Compound, Space group, System, Functional, Elastic tensor component C33 [GPa], Elastic tensor component C44 [GPa], Isotropic Poisson ratio (VRH), Aggregate compressional wave velocity V_P [km s⁻¹], S-wave velocity of the polycrystalline material [km s⁻¹], Debye characteristic temperature from elastic data [K], measured
ZrScZn4, P6_3mc, -, PBEsol, 187.1, 58.11, 0.263, 5.187, 2.942, 385.7, -
Ta4Os, I4/m, -, HSE06, 390.6, 110.2, 0.321, 4.622, 2.373, 307.3, -
hexagonal InGaO3, P6_3/mmc, constrained to the InAlO3 lattice, PBEsol, 347.9, 97.74, 0.350, 6.991, 3.355, 506.1, -
Sc4AgNi2Li, R-3m, -, r2SCAN, 123.8, 33.02, 0.337, 5.105, 2.531, 325.9, -
calcium metastannate (CaSnO3), R-3, -, PBEsol, 173.4, 57.00, 0.309, 6.375, 3.351, 470.0, "CaSnO3 (orthorhombic, Pnma): longitudinal speed of sound = 6.97 km/s (polycrystal); CaSnO3 (perovskite structure, Pnma): transverse speed of sound = 3.87 km/s (polycrystal)"
MoIr7, P-6m2, -, r2SCAN, 672.5, 116.1, 0.306, 5.306, 2.807, 384.5, -
Mg2La2Sb2As, I4/mmm, -, r2SCAN, 109.0, 23.31, 0.241, 4.317, 2.522, 271.1, -
HfW3C2N2, R-3m, -, PBEsol, 409.5, 138.2, 0.398, 5.345, 2.202, 338.1, -
Cs2CuCl3Br, I4mm, -, PBEsol, 30.40, 3.35, 0.332, 2.588, 1.299, 139.6, -
Ba2SrTlO, P4/mmm, -, PBEsol, 65.61, 25.36, 0.259, 3.212, 1.832, 194.5, -
Ti2V3Rh, R-3m, constrained to the Hf2V3Rh lattice, HSE06, 231.6, 79.48, 0.284, 6.013, 3.300, 434.4, -
K2CdH4, I4/mmm, -, PBEsol, 41.18, 13.89, 0.236, 4.026, 2.365, 310.0, -